Crystal	Symmetry	Case	Method	Remark	Result
ordered Mg0.125Zn0.875O	#156	+1.5% biaxial strain in the (0001) plane	MACE-MPA-0 (machine-learned potential)	-	energy relative to the unstrained structure 3.536 meV per atom; ⟨σ∥⟩ (tension positive) 2.990 GPa
CsRb2MgBr5	#71	+1.5% biaxial strain in the (100) plane, other dimensions held	DFT (PBEsol)	-	energy relative to the unstrained structure 1.970 meV per atom; ⟨σ∥⟩ (tension positive) 0.556 GPa
low-pressure Mg3BN3	-	+1.6% biaxial strain in the (10-10) plane, other dimensions held	DFT (r2SCAN)	-	energy relative to the unstrained structure 4.986 meV per atom; ⟨σ∥⟩ (tension positive) 3.912 GPa
ordered Sn0.5Ge0.5O2	#119	+1% biaxial strain in the (001) plane	PET-OMAD-S (machine-learned potential)	-	energy relative to the unstrained structure 1.774 meV per atom; ⟨σ∥⟩ (tension positive) 2.314 GPa
Al2Te5	#36	+2% biaxial strain in the (001) plane	r2SCAN+D3(BJ)	-	energy relative to the unstrained structure 4.378 meV per atom; ⟨σ∥⟩ (tension positive) 1.025 GPa
Ba3In2O6	#139	+3% shear strain between [110] and [001]	PET-MAD-S 1.6 (machine-learned potential)	-	energy relative to the unstrained structure 2.111 meV per atom; τ 1.297 GPa
CdHfO3	R-3	+2.4% biaxial strain in the (10-10) plane	DFT (PBEsol)	-	energy relative to the unstrained structure 9.013 meV per atom; ⟨σ∥⟩ (tension positive) 4.486 GPa
ZnO2	#205	+1% biaxial strain in the (110) plane, other dimensions held	PBEsol+D3	-	energy relative to the unstrained structure 2.572 meV per atom; ⟨σ∥⟩ (tension positive) 4.207 GPa
Ag2HgSiSe4	#121	+6.75% shear strain between [110] and [001]	DFT (r2SCAN)	-	energy relative to the unstrained structure 6.310 meV per atom; τ 1.171 GPa
SnSi3	P3m1	+0.75% biaxial strain in the (0001) plane	DFT (PBEsol)	-	energy relative to the unstrained structure 1.281 meV per atom; ⟨σ∥⟩ (tension positive) 1.268 GPa
HfTa2WO10	#99	+1.8% shear strain between [110] and [001]	CHGNet 0.3.0 (machine-learned potential)	-	energy relative to the unstrained structure 0.459 meV per atom; τ 0.528 GPa
Li2O	P42/mnm	+3% biaxial strain in the (001) plane	WC	-	energy relative to the unstrained structure 6.540 meV per atom; ⟨σ∥⟩ (tension positive) 3.589 GPa
LaAuSn	P63mc	+2% biaxial strain in the (0001) plane, other dimensions held	PET-OMat-S (machine-learned potential)	-	energy relative to the unstrained structure 11.77 meV per atom; ⟨σ∥⟩ (tension positive) 3.367 GPa
PtTe5	#10	+2.25% shear strain between [010] and [100]	PET-OMat-S (machine-learned potential)	-	energy relative to the unstrained structure 1.327 meV per atom; τ 0.632 GPa
Cd3HgTl4Cl4	#121	+1.2% biaxial strain in the (001) plane	PET-OMat-S (machine-learned potential)	-	energy relative to the unstrained structure 0.773 meV per atom; ⟨σ∥⟩ (tension positive) 0.317 GPa
CuAl2-type Ta2Ni	#140	+3% biaxial strain in the (001) plane	PET-MAD-S 1.6 (machine-learned potential)	-	energy relative to the unstrained structure 29.53 meV per atom; ⟨σ∥⟩ (tension positive) 9.795 GPa
NaCl-type InP	-	+0.5% biaxial strain in the (110) plane	GFN1-xTB (tight binding)	-	energy relative to the unstrained structure 0.647 meV per atom; ⟨σ∥⟩ (tension positive) 0.910 GPa
Ga3AlNAs3	#6	+1% biaxial strain in the (001) plane	B3LYP	-	energy relative to the unstrained structure 2.457 meV per atom; ⟨σ∥⟩ (tension positive) 1.783 GPa
HfPbSe3Te	P3m1	+2.4% biaxial strain in the (0001) plane	HSE06+D3(BJ)	-	energy relative to the unstrained structure 9.980 meV per atom; ⟨σ∥⟩ (tension positive) 2.402 GPa
γ-InSe	-	+2.4% biaxial strain in the (0001) plane, other dimensions held	PET-OMat-S+D3(BJ) (machine-learned potential)	-	energy relative to the unstrained structure 8.726 meV per atom; ⟨σ∥⟩ (tension positive) 1.873 GPa
CdAl4P4Te	#160	+1% uniaxial strain along [11-20]	DFT (LDA)	-	energy relative to the unstrained structure 0.731 meV per atom; tension-positive uniaxial stress 1.044 GPa
SiSSe	C2/m	-4.5% biaxial strain in the (001) plane, other dimensions held	rVV10	-	energy relative to the unstrained structure 27.54 meV per atom; ⟨σ∥⟩ (tension positive) -4.151 GPa
Sc3Sb2Se	#71	-1.2% uniaxial strain along [100]	PET-OMAD-S (machine-learned potential)	-	energy relative to the unstrained structure 0.863 meV per atom; tension-positive uniaxial stress -0.989 GPa
L12 Pd3Ag	-	-2.25% biaxial strain in the (001) plane, other dimensions held	EAM (force field)	-	energy relative to the unstrained structure 18.90 meV per atom; ⟨σ∥⟩ (tension positive) -9.477 GPa
ZnCd2C3N6	C2/m	-1% biaxial strain in the (010) plane	optB88-vdW	-	energy relative to the unstrained structure 1.690 meV per atom; ⟨σ∥⟩ (tension positive) -2.145 GPa
Pt5Au	#123	-2.4% biaxial strain in the (001) plane	HSE12	doubtful	energy relative to the unstrained structure 7.199 meV per atom
Ti4ZnInO2	#187	+2.4% biaxial strain in the (10-10) plane, other dimensions held	PET-OMAD-S (machine-learned potential)	-	energy relative to the unstrained structure 14.84 meV per atom; ⟨σ∥⟩ (tension positive) 6.824 GPa
AlBN2	#7	+1% uniaxial strain along [001]	r2SCAN+rVV10	-	energy relative to the unstrained structure 1.402 meV per atom; tension-positive uniaxial stress 5.311 GPa
ZrTi2AgN	#123	+2% uniaxial strain along [110], other dimensions held	PET-OMAD-S (machine-learned potential)	-	energy relative to the unstrained structure 4.922 meV per atom; tension-positive uniaxial stress 5.176 GPa
CdZn5S4Se2	P3m1	+2.25% shear strain between [11-20] and [1-100]	WC	-	energy relative to the unstrained structure 0.821 meV per atom; τ 0.541 GPa
CaBi2SnO6	#146	+1% uniaxial strain along [11-20], other dimensions held	DFT (r2SCAN)	-	energy relative to the unstrained structure 0.677 meV per atom; tension-positive uniaxial stress 1.456 GPa
GaAl3N3P	Amm2	-0.5% uniaxial strain along [010]	DFT (r2SCAN)	-	energy relative to the unstrained structure 0.259 meV per atom; tension-positive uniaxial stress -1.206 GPa